When NiAgIr6 (P4/mmm, No. 123) (same cell size and shape as PtAgIr6) is calculated with hybrid DFT (HSE06), the compression modulus is 262 GPa.

When 1T-TaS2 is calculated with DFT (LDA), the compression modulus is 66 GPa.